Calculated properties

HSE06 predicts that a N–Sn defect pair (N_i–Sn_Si) in c-elemental silicon (charge 0, spin 1/2, about Cs symmetry, nucleus: Si with 1 N at 1.76 Å, 3 Si at 2.32 to 2.65 Å and 1 Sn at 2.63 Å, 2.65 Å from the atom with the most spin) (remark: sensitive to the k-mesh; the isotropic part lacks core polarization) has a Si-29 contact hyperfine constant of -36.5 MHz and an anisotropic part b of the silicon-29 hyperfine interaction (where A∥ = a + 2b) of -2.93 MHz.